NaAg2AlF6 (R-3), neutral H interstitial, 30-atom cell, from the pure elements / DFT-r2SCAN / formation energy E_f 1.72 eV
intermetallic Ba4MgAg2 (P63/mmc, no. 194), neutral V_{Ba} center (6-fold site), vs. pure elements, 42 atoms/cell / DFT-HSE06 (remark: doubtful: it includes the strain energy of another functional's geometry) / formation energy E_f 0.49 eV
Ca2Rh6B (Fm-3m), neutral Rh vacancy, 36-atom cell, from the pure elements / PET-OMAD-S (machine-learned potential) / formation energy E_f 1.24 eV
SnPb6S3Se4 (P1, no. 1), neutral V_{Pb} center (site 2 of 6), vs. pure elements, 28 atoms/cell / DFT-r2SCAN / formation energy E_f 1.45 eV
intermetallic Pt12PdIn3 (P4/mmm, no. 123), neutral Pd_{In} center (site 2 of 2), vs. pure elements, 32 atoms/cell / r2SCAN+SOC (remark: doubtful: it includes the strain energy of another functional's geometry) / formation energy E_f 1.43 eV
MgY3Pd4 (P4/mmm), neutral Y-on-Mg antisite, 32-atom cell, from the pure elements / DFT-HSE06 (remark: doubtful: it includes the strain energy of another functional's geometry) / formation energy E_f -0.41 eV
CaY3Pt8 (P3m1), neutral Y-on-Pt antisite (site 4 of 4), 36-atom cell, from the pure elements / MS-B86bl (remark: doubtful: it includes the strain energy of another functional's geometry) / formation energy E_f 1.32 eV
Nb4CoAs (P4/mcc), neutral As-on-Nb antisite, 24-atom cell, from the pure elements / vdW-DF-cx (remark: doubtful: it includes the strain energy of another functional's geometry) / formation energy E_f 0.40 eV
Pd6AgBi (P4/mmm), neutral Bi interstitial, 32-atom cell, from the pure elements / PET-OMat-S (machine-learned potential) / formation energy E_f 2.97 eV
BaFeRhP2 (barium iron rhodium phosphide) (I-4m2, no. 119), neutral V_{Ba} center, vs. pure elements, 25 atoms/cell / mBEEF (remark: doubtful: it includes the strain energy of another functional's geometry) / formation energy E_f 2.33 eV
intermetallic HfZrCr4 (F-43m, no. 216), neutral Cr_{Hf} center, vs. pure elements, 24 atoms/cell / MS2 (remark: doubtful: it includes the strain energy of another functional's geometry) / formation energy E_f 1.72 eV
Sc2IrCu (Fm-3m), neutral Sc vacancy, 32-atom cell, from the pure elements / vdW-DF3-opt2 (remark: doubtful: it includes the strain energy of another functional's geometry) / formation energy E_f 3.08 eV